First-principles data

Q: What does CHGNet 0.3.0 (machine-learned potential) give for copper (Cu) (+0.8% uniaxial strain along [111])?
A: The elastic strain energy is 0.360 meV atom⁻¹ and the uniaxial stress σ (positive in tension) is 1.204 GPa.

Q: What does LDA give for BaCaSn2O6 (barium calcium tin oxide) in P4/mmm (-2.4% biaxial strain in the (001) plane)?
A: The strain perpendicular to the (001) plane is 1.417 %.

Q: What does GFN1-xTB (tight binding) give for wurtzite silicon carbide (started as wurtzite)?
A: The computed direct gap Eg,dir is 4.220 eV.
Experiment gives SiC (3C, F-43m) a smallest direct gap of 5.8 eV (X5v-X1c critical point transition, assigned with band calculation, reflectivity).

Task: estimate the Stillinger-Weber (force field) result for Zn2Hg2Se3Te in Pm (-2.4% uniaxial strain along [100]).
Answer: V/N 26.3 Å³ per atom

Task: estimate the SevenNet-0+D3(BJ) (machine-learned potential) result for HgCdZnTe3 (mercury cadmium zinc telluride) in P3m1.
Answer: lowest ω_opt(Γ) (< 0 if imaginary) 20.39 cm-1

Task: estimate the PBE result for MgZnSe2 (magnesium zinc selenide) in Cm (remark: doubtful: it includes the strain energy of another functional's geometry).
Answer: formation energy per atom -0.97 eV/atom

Q: What does Stillinger-Weber (force field) give for Cd2SSe in P-4m2 (-2% uniaxial strain along [100]) (remark: without LO-TO splitting)?
A: The highest Γ-point phonon frequency is 369 cm-1.

Task: estimate the LDA result for Mo6PbS8 Chevrel phase (+1.5% biaxial strain in the (0001) plane).
Answer: computed band gap 0.00 eV